compound; case; theory; remark; result
InGaZnO4 in the amorphous phase; "O vacancy (charge +1; the missing O was bonded to 2 In and 1 Ga; nearest metals In at 2.1 Å, In at 2.2 Å, Ga at 3.0 Å, In at 3.2 Å and Ga at 3.5 Å)"; HSE06 on r²SCAN geometries; "not checked against measurements; a learned potential made the glass; it may ionize in a larger cell; this form is never the stable one in HSE06"; "RMS field spread σ_B of the whole In, Ga and H EPR hyperfine pattern about its center of gravity 509.7 mT; rms EPR linewidth ΔB_rms (whole pattern, In, Ga and H hyperfine structure, top-contributing nucleus left out) 54.9 mT; spin participation ratio (as a fraction of a cell of about 170 atoms) 0.034"
amorphous Ga-Zn oxide (Ga:Zn = 5:1); "O vacancy holding one H (charge 0; with one electron trapped on metals)"; LAK on r²SCAN geometries; "not checked against measurements; a learned potential made the glass; such forms are almost never the stable ones; some sites may ionize in a larger cell; some sites aren't minima in HSE06"; "standard deviation σ of the entire electron paramagnetic resonance spectrum due to indium, gallium and hydrogen hyperfine splittings, mean of 21 sites 96.9 mT; second-moment width √M_2 of the whole EPR spectrum from In, Ga and H hyperfine couplings (lowest of 21 sites) 43.5 mT; square root of the second central moment of the full In, Ga and H EPR hyperfine pattern, maximum over 21 sites 201.2 mT; 1σ spread over 21 sites in the rms width of the full EPR spectrum due to In, Ga and H hyperfine splittings 46.3 mT"